Simulation summary

According to r2SCAN+rVV10, beta-tellurium(IV) oxide (No. 61) has an effective mass of electrons of 0.87 m₀. According to r2SCAN+U+rVV10, Cu2VBr6 (No. 15) has a magnetic moment per atom of 0.11 μB per atom. At the DFT (r2SCAN) level, Li4WO5 (No. 2) shows an effective mass of holes at 46° to the bc-plane normal of 2.5 m₀, an effective mass of holes at 44° to the bc-plane normal of 4.2 m₀ and a hole mass 37° off the ab-plane normal of 8.1 m₀. At the DFT (r2SCAN) level, SrSc4Ag5 (No. 123) shows a volume-normalised absorption cross-section of a small spherical particle in water over 400–700 nm of 29 μm²/μm³ and a volume-normalised absorption cross-section of a small spherical particle in water over 700–1350 nm of 9.8 μm²/μm³. At the r2SCAN+rVV10 level, Sr6Si2NCl (No. 225) shows an energy separation between the two highest valence bands of 0.00 eV. At the DFT (r2SCAN) level, Gd4Hf3O12 (No. 2) shows a rigidity modulus of 80.8 GPa, a Young's modulus (Y) of 209 GPa, a Poisson coefficient of 0.30, a crystal density of 8.74 g/cm^3, a bulk modulus (K) of 170 GPa and an A^U of 0.19. According to DFT (r2SCAN), BaRh2InGa (No. 129) has a shortest Rh–Ga distance of 2.52 Å, a shortest Rh–In distance of 2.73 Å and a shortest Ba–Rh distance of 3.35 Å. According to DFT (r2SCAN), AgGeS2 (No. 31) has an interband part of Im ε(ω) at a photon energy of 0.5 eV of 0.74, an interband part of Im ε(ω) at a photon energy of 0.75 eV of 5.7, an interband part of Im ε(ω) at a photon energy of 1 eV of 9.1, an interband part of Im ε(ω) at a photon energy of 1.25 eV of 4.8, an interband part of Im ε(ω) at a photon energy of 1.5 eV of 2.8 and an interband part of Im ε(ω) at a photon energy of 2 eV of 2.6. According to r2SCAN+U, Ba5Cr3O13 (No. 4) has a mean net atomic charge of Ba from Bader analysis of 1.62 e, a mean net atomic charge of Cr from Bader analysis of 2.10 e and a mean net atomic charge of O from Bader analysis of -1.11 e. At the r2SCAN+rVV10 level, Fr4IBr3 (Cmmm) shows a 5p orbital population per I atom (occupied states) of 5.7, an occupied I 5p band centre relative to the VBM of -0.17 eV, a 4p orbital population per Br atom (occupied states) of 5.8 and an occupied Br 4p band centre relative to the VBM of -0.58 eV. According to DFT (r2SCAN), CuGa2S4 (No. 111) has a C11 of 76.2 GPa, a C12 of 57.9 GPa, a C13 of 38.8 GPa, a C33 of 79.6 GPa, a C44 of 33.6 GPa and a C66 of 47.7 GPa. According to DFT (r2SCAN), Sr2ScRuO6 (No. 12) has an effective mass of holes at 2° to the bc-plane normal of 1.9 m₀, a hole effective mass at 2° from the c axis of 3.8 m₀ and a hole eff. mass (b direction) of 3.9 m₀.